1. hydroxylated wurtzite ZnO(0001), with 5.6 bridging OH per nm², reaction O-H* + Sn(NMe2)4 → O-Sn(NMe2)3* + HNMe2 (first ligand exchange), 1.08 nm² cell: transition-state theory on r²SCAN+rVV10 (remark: this method missed its lab check on barriers; the polar slab has an unscreened field; the products lie above the transition state) log10 of the rate constant of crossing the barrier in s⁻¹ (from the adsorbed state, 100 °C) 10.5, log10 of the rate constant of crossing the barrier in s⁻¹ (from the adsorbed state, 200 °C) 11.0, log10 of the rate constant of crossing the barrier in s⁻¹ (from the adsorbed state, 300 °C) 11.4, log10 of the rate constant of crossing the barrier in s⁻¹ (from the adsorbed state, 400 °C) 11.6
2. Si(100)-(2×1):Cl with one Cl per dimer Si atom, recoil ejection of Cl from the surface, outermost Cl coordinated to 1 Si of the surface, kicked straight out along the normal, lateral cell area 1.18 nm², 0 K: PBEsol on r²SCAN geometries (remark: the same calculation in r2SCAN missed its lab check on differences between elements' cohesive energies) frozen-atom removal energy (to take neutral Cl far away with every atom frozen) 4.33 eV
3. amorphous Al2O3 with 7.2 OH per nm², Cl atom (bonded to Si; accepting an H bond from O) of intact adsorbed SiH2Cl2, coverage 0.90 per nm²: r²SCAN ΔSCF on r²SCAN+rVV10 geometries (remark: not checked against measurements; one small patch, and a learned potential made the glass; the surface is metastable, as it has a lower form; a bond of the surface opens) core-level Cl 2p3/2 binding-energy shift (relative to Cl bonded to Si in gaseous SiH2Cl2) -1.60 eV, initial-state part of the Cl 2p3/2 shift (relative to Cl bonded to Si in gaseous SiH2Cl2) -0.63 eV, final-state (screening) part of the Cl 2p3/2 shift (relative to Cl bonded to Si in gaseous SiH2Cl2) -0.97 eV
4. the aqueous cleavage of the Si-O bond of Si(OSiH3)2F-OSiH3 (a cluster model of SiO2) by OH⁻, 3 further explicit waters, etchant at 1 mol/L, associative path: ωB97M-V/SMD//B3LYP-D4 (remark: this method missed its lab check; the change with temperature is unreliable) Gibbs energy barrier at 80 °C (largest rise from the reactants or any minimum reached first) 53.3 kJ/mol, log10 of the Eyring rate per bond in s⁻¹ (80 °C, 1 mol/L of etchant) 5.0